Within PBEsol, the band of the bend of OH bonded to Si (mixed with the Si-O stretch of OH bonded to Si; the lower in wavenumber of 2 such; one mode per cell) at the reacting site after the step O-H* + SiMe3(NMe2) → O-SiMe3* + HNMe2 on OH/4H-SiC(0001) (1 ML, Si on-top sites) (cell area 1.0 nm²) (remark: an idealized termination; the product may have lower forms) is found to have a harmonic vibrational frequency of 894 cm-1.
Within rev-vdW-DF2, the band of the antisymmetric Ga-N stretch of NH bonded to three Ga (mixed with the Ga-N stretch of NH2 bonded to Ga; 11 modes per cell) on GaN(10-10) with 1 ML NH2 atop surface Ga and 1 ML H atop surface N (one per site) (cell area 1.0 nm²) (remark: less sure, as it couples to atoms that were held) is found to have an intensity-weighted ⟨ν̃_harm⟩ of 567 cm-1.
Zr on La's site next to interstitial O in hexagonal La2O3 (P-3m1) (charge +1, at a 6-fold site of O, C1 symmetry, local vibrational mode: the only one found about its light atoms, mainly a stretch of O-O) was studied in HSE06 at r2SCAN's lattice (remark: its lab check passed, but had no case like this), where its harmonic frequency equals 1008 cm-1.
Within rev-vdW-DF2, the band of the umbrella of CH3 bonded to Si (2 modes per cell) at the reacting site after the step SiMe2(NMe2)2 → SiMe2(NMe2)* + NMe2* on (0001)-oriented α-Al2O3 with a bare surface (cell area 1.4 nm²) (remark: such values missed their lab check in r2SCAN+rVV10; other bonds also changed, which the equation doesn't show; the product may have lower forms) is found to have an intensity-weighted ⟨ν̃_harm⟩ of 1249 cm-1.
The complex formed by an O vacancy defect and substitutional B on the Si site in hafnon (HfSiO4) (charge +1, Cs symmetry, local vibrational mode: the 3rd highest of 3, in a phonon gap) was studied in HSE06 at r2SCAN's lattice (remark: its lab check passed, but had no case like this), where its harmonic frequency equals 742 cm-1.
Within r2SCAN+rVV10, the band of the antisymmetric N-C stretch of CH3 bonded to N (3 modes per cell) at the reacting site after the step La-O-H* + Hf(NMe2)4 → La-O-Hf(NMe2)3* + HNMe2 (earlier: LaCp3 binds at O-H and loses Cp as CpH, then H2O replaces the grafted group's Cp with OH, releasing CpH (twice)) on α-cristobalite SiO2(101) with 4.9 single silanols per nm² (1.6 nm² cell) (remark: such values missed their lab check in r2SCAN+rVV10; other bonds also changed, which the equation doesn't show; the product may have lower forms) is found to have an intensity-weighted ⟨ν̃_harm⟩ of 1169 cm-1.
Within rev-vdW-DF2, the band of the bend of OH bonded to two Hf (the 2nd highest in wavenumber of 5 such; one mode per cell) at the reacting site after the step O-H* + (O)2HfCl2* → (O)3HfCl* + HCl (earlier: HfCl4 binds at O-H and loses Cl as HCl, then the grafted group loses Cl as HCl to another O-H; one surface proton had also moved) on hydroxylated (001) surface of monoclinic HfO2 with 7.6 bridging OH groups per nm² (cell area 1.1 nm²) (remark: such values missed their lab check in r2SCAN+rVV10; the product may have lower forms) is found to have a harmonic vibrational frequency of 1092 cm-1.
The band of the rock of NH2 bonded to Si (2 modes per cell) at the reacting site after the step N-H* + Mo(NtBu)2(NMe2)2 → N-Mo(NtBu)2(NMe2)* + HNMe2 on β-Si3N4(0001) with 6.0 NH2 and 6.0 NH per nm² (1.5 nm² cell) was studied in rev-vdW-DF2 (remark: such values missed their lab check in r2SCAN+rVV10; the product may have lower forms), where its intensity-weighted ⟨ν̃_harm⟩ equals 885 cm-1.